Task: estimate the rev-vdW-DF2 result for Rh(CO) adsorbed on silicon-terminated RhSi(011) with the MnP structure (lattice axes b < a < c) and a precoverage of 2.5 Cl per nm² (surface cell area 1.58 nm²).
Answer: shortest Rh–Si bond length between adsorbate and surface 2.28 Å, shortest rhodium-rhodium bond from adsorbate to surface 2.71 Å, internal Rh-C bond length of the adsorbate 1.87 Å and internal C-O bond length of the adsorbate 1.15 Å